Computed values

- MoW5S3Te9 in Cm, monoclinic, long dopant–dopant distance: r²SCAN+rVV10 shortest Mo–Mo distance 7.476 angstrom
- Hf7Nb12Mo2W7C21 in P1, triclinic, pair in the close arrangement: DFT (r2SCAN) shortest Mo–Mo distance 3.109 angstrom
- MoPt7N16 in P1, triclinic, pair in the close arrangement: DFT (r2SCAN) shortest Mo–Mo distance 2.812 angstrom
- Ta2Nb5MoAsP7 in Cm, monoclinic, pair in the close arrangement: DFT (r2SCAN) shortest Mo–Mo distance 3.211 angstrom
- Au8Cu7Mo in Cmmm, orthorhombic, long dopant–dopant distance: DFT (r2SCAN) shortest Mo–Mo distance 4.508 angstrom